Computed values

Formula; Case; Method; Remark; Result
Cr diffusion along the Σ7 (321)[-111] symmetric tilt grain boundary in fcc Au; -; GGA-PBEsol; the same calculation in r2SCAN missed its lab check; segregation energy from the Au lattice interior, most stable bulk site as reference (negative = stable segregation) -0.01 eV
layer of adsorbed COD on the Ru(0001) slab; 1.59 nm² cell, cod: 1,5-cyclooctadiene; optB88-vdW//rev-vdW-DF2; "not checked against measurements; lies above a mixture of thinner and denser layers in rev-vdW-DF2"; adsorption energy per adsorbate averaged over the adlayer, 2.5 per square nanometre, negative if bound -1.69 eV
3R-molybdenum(IV) sulfide; Ni_{Mo}; HSE; this method missed its lab check; "highest stable charge state 0.00 e; lower end of the stable charge-state range -2 e"
gas-phase reaction MoO2Br2 + cyclo[NHSiH2NHSiH2] → MoO(cyclo[NSiH2NHSiH2])(OH)Br2; "second reactant: a molecular model of a silazane ring of two Si; surface modeled: silicon nitride"; PBE0-D3(BJ)//ωB97X-D3(BJ); "not checked against measurements; a structure keeps a stray imaginary mode"; ΔH‡ (298 K, singlet path, vs. separated reactants) 82.0 kJ/mol
a 5-atom Sn cluster on bare TiN(100); lowest form found, unreacted with the surface; r2SCAN+rVV10; "this method missed its lab check; a larger cell may hold a lower, longer shape"; "energy per atom to break the cluster up completely into isolated adatoms on the surface 0.19 eV; dissociation energy for loss of one atom as an isolated adatom 0.12 eV; Eb/n relative to isolated gas-phase atoms (positive = bound) 3.20 eV; fragmentation energy, N → 3 + 2 atoms, both fragments adsorbed -0.03 eV"
amorphous In-Ga-Zn oxide (In:Ga:Zn = 2:2:1); O atom (bonded to 2 In and 1 Ga at 1.81 to 2.24 Å), defect-free, quenched sample 5; r2SCAN with semicore states; "such values missed their lab check; a learned potential made the glass"; ¹⁷O quadrupole coupling C_Q (eQV_zz/h) 4.83 MHz
isolated W adatom on W(110) with 0.25 ML of Sb substituted into the surface layer; -; r2SCAN+rVV10; "the adatom is metastable, as it's lower once it enters or rearranges the surface; the adatom is partly embedded, or the surface buckles under it; the added element's arrangement is assumed"; energy change on exchange with a surface atom -3.792 eV
Al/Rh-terminated RhAl(110) with adsorbed Rh(CH2CHCH2)2; -; rev-vdW-DF2; -; "shortest interfacial Rh–Al bond, adsorbate Rh to surface Al 2.39 angstrom; minimum Rh-Rh bond length between adsorbate and surface 2.72 angstrom; shortest interfacial C–Rh bond, adsorbate C to surface Rh 2.20 angstrom; d_max(Rh-C) within the adsorbate 2.29 angstrom; intra-adsorbate Rh–H bond length 1.80 angstrom; intra-adsorbate C–H bond length 1.18 angstrom"